Calculated properties

## ordered In0.5Al0.5P (space group P-4m2, No. 115), W dopant on an Al site
DD-RSH-CAM results
remark: spin-orbit coupling matters here, and is left out; less sure for a partly filled d or f shell; a charge may not be stable
transition level above valence band (+2/+1): 0.12 eV
transition level below conduction band (+2/+1): 2.26 eV

## luzonite Ga3AlAs4 (space group P-43m), interstitial Mo, an ordered alloy
DD-RSH-CAM results
remark: a lower state may be missing; less sure for a partly filled d or f shell; this method missed its lab check
transition level above valence band (+2/+1): 0.47 eV
transition level below conduction band (+2/+1): 1.42 eV
transition level above valence band (+1/0): 0.94 eV
transition level below conduction band (+1/0): 0.95 eV

## Al7BN8 (space group Cm), Nb on B's site, an ordered alloy
G0W0 from r2SCAN + r2SCAN relaxation energies results
remark: less sure for a partly filled d or f shell; the host's gap may be too narrow; not converged with the cell's size; not checked against measurements
transition level above valence band (+2/+1): 2.79 eV

## ordered Hf0.5Zr0.5O2 (space group Pc, No. 7), C dopant on an O site, on the O site with 2 Hf + 2 Zr neighbours at a mean 2.19 Å, net spin 1 μB at charge +5 and 0 μB at charge +4
HISS results
remark: it has rearranged away from the named sites; one charge is never the lowest (negative U); an unsure charge correction; a lower structure may be missing; this method missed its lab check
transition level above valence band (+5/+4): 2.31 eV
transition level below conduction band (+5/+4): 4.19 eV